First-principles data

LAK on r2SCAN geometries gives an O atom (bonded to 3 Ga; 3.95 Å from the defect) at interstitial H (charge -1; as H on metal; nearest metals Ga at 1.6 Å, Zn at 3.0 Å, In at 3.0 Å, Zn at 3.1 Å and Ga at 3.2 Å) in a-InGaZnO4 (cooling rate 270 K/ps) (remark: such values missed their lab check; a learned potential made the glass; usually not the lowest form at this charge; includes a lasting rearrangement of the glass) a ¹⁷O NMR quadrupolar coupling parameter C_Q of -4.03 MHz.